Computed values

4H-SiC, Mg_i defect, 4H polytype, charge +2 by PBEsol (remark: from a small supercell, whose images affect the defect strongly) => on-site spring constant k_min of magnesium in the most compliant direction 17.1 eV/Å², on-site IFC of Mg (intermediate axis) 25.0 eV/Å², on-site spring constant k_max of magnesium in the direction of greatest stiffness 25.0 eV/Å²